r2SCAN run on CePmO2Te (space group I4mm) finished: Ce site magnetic moment without the 4f moments on Pm = 0.91 μ_B